{"formula": "hydrogen-containing Σ = 3 (112)[1-10] symmetrical tilt boundary in face-centred cubic Cu", "case": "interstitial, 6.39 solute atoms/nm²", "xc": "r²SCAN", "remark": "the solute changed the boundary's structure", "minimum H-Cu distance [Å]": 1.74, "Bader charge of the H solute [e]": -0.28, "increase in normal expansion over the pure, solute-free grain boundary [Å]": 0.24}